monoclinic zirconium(IV) oxide (space group P21/c), complex of yttrium at the zirconium position and a vacancy on the oxygen sublattice, charge 0, spin 1/2, on the O site with 3 Zr at a mean 2.09 Å, about C1 symmetry, nucleus: Zr with 6 O at 2.05 to 2.27 Å, 3.49 Å from the atom with the most spin / HSE06 (remark: not checked against measurements) / quadrupole coupling eQVzz/h of ⁹¹Zr -45.6 MHz / field-gradient asymmetry η 0.69
F-covered α-cristobalite SiO2(101), 4.9 F per nm², ligand transfer F* + SnCl4 → Cl* + SnFCl3, which hands Cl to a top Si atom (originally bonded to 3 O and 1 F), in-plane supercell area: 1.63 nm2 / r²SCAN+rVV10 / zero-point correction to the activation barrier (from the adsorbed state) -0.01 eV / zero-point correction to the transition-state energy (relative to the separated reactants) 0.00 eV / zero-point correction to the adsorption energy before reaction 0.01 eV / zero-point correction to the reaction energy (from the separated reactants to the separated products) -0.02 eV
bare GaN(10-10), reaction InMe3 → InMe2* + Me* (dissociative adsorption), computational cell spanning 0.99 nm^2 / r²SCAN+rVV10 (remark: charges from the smooth valence density) / total Bader charge of the atoms that came from the gas (with the products adsorbed) 0.15 e
adsorbate-free Ta(110), N atom (in H3N2; bonded to 2 H and N, and to Ta of the surface) of the adsorbed product of the step N2H4 → NHNH2* + H* (N2H4 dissociates at a bond to H), coverage 0.81 × 10¹⁴ cm⁻² / PBEsol ΔSCF on r²SCAN+rVV10 geometries (remark: not checked against measurements; the product may have lower forms) / core-level N 1s binding-energy shift (relative to N bonded to 2 H and N in gaseous N2H4, after adding the adsorbate-free surface's work function) -0.62 eV
amorphous oxide with a metal composition of In:Ga:Zn = 2:1:2, Zn atom (with a share of the trapped electrons; neighbours O at 1.94, 1.99 and 2.09 Å; nearest metal Ga at 2.45 Å; 1.84 Å from the defect) at an O vacancy (charge 0; the missing O was bonded to 1 In, 1 Ga and 1 Zn; nearest metals Ga at 1.7 Å, Zn at 1.8 Å, Zn at 2.6 Å, In at 2.9 Å and Ga at 3.7 Å) / r²SCAN ΔSCF (remark: not checked against measurements; a learned potential made the glass) / core-level Zn 2p binding-energy shift (relative to its element's mean in the defect-free film) -0.26 eV
bare Ti(0001) substrate, ordered monolayer of the phosphonic acid C4H11O3P (R-PO(OH)2 → RPO3H* + ½ H2, R = butyl), 3.85 molecules/nm², 2 per cell / r²SCAN+rVV10 on rev-vdW-DF2 geometries (remark: this kind of calculation missed its lab check; r2SCAN+rVV10's magnetism here may be an artefact; such changes were mostly too negative; without spin, though the layer may be magnetic) / change in work function on coating -2.26 eV
cubic perovskite strontium titanium trioxide, interstitial platinum atom / HSE06 (remark: a lower state may be missing; this method missed its lab check on levels) / zero phonon line (electron capture at charge +3) 2.84 eV / relaxation energy (electron capture at charge +3) 1.02 eV / mean phonon energy (electron capture at charge +3) 78 meV / lower bound on the Huang Rhys factor (electron capture at charge +3) 13.1 / classical barrier to nonradiative capture (electron capture at charge +3) 0.81 eV / emission peak if radiative (electron capture at charge +3) 1.82 eV
boron nitride (space group F-43m), complex of silicon at the boron position and a vacancy on the boron sublattice, charge -1, spin 1/2, about Cs symmetry, nucleus: N with 3 B at 1.47 to 1.48 Å, 2.8 Å from the atom with the most spin, mean of 2 alike / HSE06 / principal ¹⁴N hyperfine value (smallest in size) 3.05 MHz / principal ¹⁴N hyperfine value (middle in size) 3.06 MHz / principal ¹⁴N hyperfine value (largest in size) 9.86 MHz / core-polarization part of the isotropic ¹⁴N hyperfine coupling -2.00 MHz
aqueous conversion of [Hg(C2H4NO2)(OH)(H2O)] (distorted seesaw, singlet, ligand bound by 1 amine N and 1 carboxyl O) to [Hg(C2H4NO2)(OH)] (T-shaped, singlet, ligand bound by 1 amine N and 1 carboxyl O), balanced by liquid water; ligand, in any protonation state: glycinate / LC-ωPBE-D3(BJ)/SMD//B3LYP-D4 with no outer waters (remark: not checked against measurements) / standard Gibbs energy change at 25 °C -6.1 kJ/mol
diffusion of the Si vacancy along the coincidence interface of tetragonal MoSi2(110) with β-Si3N4(0001), 3:1 coincidence cell, rotation angle 29.9°, Si3N4 strained by 3.1% and 2.8% / PBEsol (remark: the same calculation in r2SCAN missed its lab check; an idealized interface) / migration barrier in the easiest direction minus the bulk's, plus the segregation energy 0.40 eV
amorphous Ga-Zn oxide (Ga:Zn = 1:1), O atom (bonded to 1 Ga and 3 Zn; 3.00 Å from the defect) at interstitial H (charge +1; as a hydroxyl; nearest metals Ga at 2.4 Å, Zn at 2.4 Å, Ga at 2.7 Å, Ga at 2.7 Å and Zn at 2.9 Å) / r2SCAN (remark: not checked against measurements; a learned potential made the glass; includes a lasting rearrangement of the glass; without the cell's charged background, about 0.2 eV higher per unit of positive charge; with the core hole its sign may differ) / initial-state O 1s binding-energy shift (relative to its element's mean in the defect-free film) 0.33 eV / initial-state O 1s binding-energy shift (relative to the same atom without the defect) -0.09 eV
RuOF4* dissociation to RuOF3* + F* on NH/Ru(0001) with 7.9 NH species/nm², periodic surface cell of 1.02 square nanometres / harmonic transition-state theory on optB88-vdW//rev-vdW-DF2 (remark: the same calculation in rev-vdW-DF2 missed its lab check on clean surfaces' barriers; the barrier may be too high, as the path starts above the reactants' lowest state; the layer rearranges into a higher form than its reference, and a lower one may exist; may be too fast, as any rise to the separated fragments isn't counted) / log10 of the reaction probability per collision from the gas (300 °C, if the layer doesn't block it) 0.0